Crystal	Functional	Remark	Result
melt-quenched amorphous In-Mg-Sn-W-O (cation ratio In:Mg:Sn:W = 37:27:19:17)	r2SCAN with HSE06's shift	a learned potential made the glass	calculated Tauc bandgap E_g 3.55 eV; refractive index n at λ = 633 nm 2.012
melt-quenched amorphous Al-Y-Si-Hf-O (cation ratio Al:Y:Si:Hf = 55:30:9:6)	r2SCAN+rVV10	a learned potential made the glass	gravimetric density 4.278 g/cc; modulus of elasticity 127 GPa; avg. CN of cations 5.19; average bond length d_avg 2.007 Å; formation energy relative to the pure elements -3.44 eV per atom